DFT results

Q: What does PBEsol give for the neutral carbon self-interstitial in Nb₄TiCN₄ in C2/m (30-atom simulation cell, with respect to the elemental phases)?
A: The formation enthalpy is 4.36 eV.

Q: What does r²SCAN give for Ta₂F in Fmmm?
A: The unit-cell edge length a is 3.373 Å, the b-axis length is 4.312 Å and the c-axis lattice parameter is 13.17 Å.

Q: What does PBE give for the (010) surface of Ga2Al3Sb5 in Cm (6.6 Å film)?
A: The valence band maximum below the vacuum level is 4.78 eV.

Task: estimate the PBEsol result for a neutral vacancy on the lithium sublattice (next to 8 Li) in β-trilithium antimonide (Li-rich limit, 64-atom supercell) (remark: doubtful).
Answer: formation enthalpy 0.80 eV